With DFT (PBEsol), we obtain for bismuth at the silicon position (Bi<sub>Si</sub>) (8-fold site) in LaMg<sub>4</sub>Si<sub>3</sub> (lanthanum magnesium silicide) [P4/mmm, no. 123] (1 in 12) a density of states N(E) averaged over approximately E<sub>F</sub> ± 0.4 eV of 0.334 states/eV per atom. With HSE06@PBE, we obtain for a (100) slab of RbO (rubidium oxide) [Immm, no. 71] (4.2 Å film) a theoretical direct band gap of 2.363 eV. Calculations on Si2GeSn [P3m1] with PET-MAD-S 1.6 (machine-learned potential) yield a V/N of 24.2 Å³/atom. Calculations on LiAgSnSbAs [Pmm2, no. 25] with DFT (PBE) yield a mass per unit volume of 5.492 g/cc, an avg. NN distance r<sub>NN</sub> of 2.714 Å, an avg. distance from Sb to its 6 NNs of 2.861 Å and an avg. distance from As to its 6 NNs of 2.726 Å. Calculations on Sn<sub>3</sub>Ge<sub>6</sub>SeS<sub>5</sub>Te<sub>3</sub> [P31m, no. 157] with DFT (PBE) yield a mass per unit volume of 5.136 g/cc, an avg. NN distance r<sub>NN</sub> of 2.721 Å, a lattice constant a of 7.044 Å, a length of lattice vector c of 10.64 Å, an avg. distance from Se to its 3 NNs of 2.757 Å and an avg. distance from S to its 3 NNs of 2.676 Å. Calculations on antimony trisulfide (Sb<sub>2</sub>S<sub>3</sub>) [C2/m, no. 12] with r2SCAN+D3(BJ) (remark: doubtful: it includes the strain energy of another functional's geometry) yield a formation enthalpy of -0.33 eV/atom. Experiment gives Sb2S3 (amorphous, orange) a formation enthalpy of -151 kJ/mol. With EAM (force field), we obtain for L12-ordered CuAu<sub>3</sub>(111) (4.6 Å film) a surface energy γ of 1.28 J/m2. Calculations on silicon at the gallium position (Si<sub>Ga</sub>) (site 3 of 4) in ordered GaSe<sub>0.75</sub>S<sub>0.25</sub> [P3m1, no. 156] (25% Si) with r2SCAN meta-GGA (remark: doubtful) yield a total spin moment per cell of 0.109 Bohr magnetons and a maximum atom-resolved spin moment of 0.019 Bohr magnetons. With MACE-MPA-0 (machine-learned potential), we obtain for Sn substituting for Ga in zinc-blende GaN [F-43m] (1 in 16) an energy of substitution of 1.80 eV. Calculations on In<sub>2</sub>ScN<sub>3</sub> (indium scandium nitride) [Cmc2<sub>1</sub>, no. 36] with MACE-MPA-0 (machine-learned potential) yield a Hill-averaged shear modulus G<sub>H</sub> of 45.83 GPa, a Hill-averaged Young's modulus of 121.1 GPa, a highest zone-center phonon frequency of the computed cell of 595.0 cm⁻¹, a Poisson's ratio (Voigt–Reuss–Hill average) of 0.322, an isotropic aggregate V<sub>P</sub> of 5.564 km s⁻¹ and a polycrystalline shear wave velocity of 2.854 km s⁻¹. With PBE+D3(BJ), we obtain for an atomically thin sheet of 2H-vanadium disulfide (2 layers) a density of states N(E) averaged over approximately E<sub>F</sub> ± 0.2 eV of 0.343 states/eV per atom, a DOS spin polarization near E<sub>F</sub> of -23.88 % and a maximum atom-resolved spin moment of 0.800 Bohr magnetons. With r2SCAN meta-GGA, we obtain for the (110) surface of TiNbC2 [P4/mmm] (4.4 Å film) a density of states N(E) averaged over approximately E<sub>F</sub> ± 0.2 eV of 0.340 states/eV per atom. Calculations on the neutral zirconium vacancy (V<sub>Zr</sub>) in ZrNbN<sub>2</sub> (zirconium niobium nitride) [P-6m2, no. 187] (36-atom cell, from the pure elements) with PET-OMAD-S (machine-learned potential) yield a defect formation energy of 2.88 eV. With DFT (PBE), we obtain for 15R-silicon carbide a theoretical widest band gap in the vicinity of the Fermi level of 2.197 eV and a theoretical occupied-unoccupied gap of 2.197 eV. In the lab, it shows a band gap of 3.0 eV (15R, indirect). Calculations on the (001) surface of B20 NiSi [P213] (4.5 Å film) with DFT (PBE) yield an electron work function of 4.73 eV. In experiments on NiSi (Pnma), the work function is 4.82 eV. With DFT (PBE), we obtain for zinc-blende Sn<sub>0.5</sub>Ge<sub>0.5</sub>(110) (8.6 Å film, hydrogen-capped) (remark: doubtful: it includes the strain energy of another functional's geometry) a surface energy referenced to the bulk and molecular H<sub>2</sub> of 0.334 J/m2. Calculations on the (100) surface of Al5P4As [I-4] (4.4 Å film) with HSE06 hybrid DFT yield a theoretical direct band gap of 1.602 eV. Calculations on Si substituting for Ga (next to 1 In and 3 Se) in In2Ga2Se3Te [P3m1] (1 in 8) with PBE+D3(BJ) (remark: doubtful) yield a total spin moment per cell of 0.333 Bohr magnetons and a maximum atom-resolved spin moment of 0.033 Bohr magnetons. Calculations on Sr<sub>4</sub>In<sub>2</sub>PN(010) [Amm2, no. 38] (3.9 Å film) with DFT (PBE) yield a surface energy γ of 0.55 J/m2. Calculations on Ge substituting for N (site 3 of 4) in Sc5InN6 [Cmmm] (1 in 12) with DFT-LDA (remark: doubtful: it includes the strain energy of another functional's geometry) yield an energy of substitution of 6.59 eV. With MACE-MPA-0+D3(BJ) (machine-learned potential), we obtain for ordered Sn<sub>0.5</sub>Ge<sub>0.5</sub>S<sub>2</sub> [I4<sub>1</sub>/a, no. 88] a V/N of 23.6 Å³/atom. Calculations on an atomically thin sheet of Cr<sub>2</sub>F<sub>3</sub>Cl<sub>3</sub> [R3, no. 146] (1 layer) with LDA+U yield a cleavage energy of 0.25 J/m2. With DFT-LDA, we obtain for the (110) surface of C [Fd-3m] (3.8 Å film, hydrogen-capped) an EA of 0.68 eV. Calculations on Si substituting for N in BN [Cmc21] (under +1% of biaxial strain in the (11-20) plane, 1 in 16) with DFT (PBEsol) yield a total spin moment per cell of 1 Bohr magnetons and a maximum atom-resolved spin moment of 0.193 Bohr magnetons.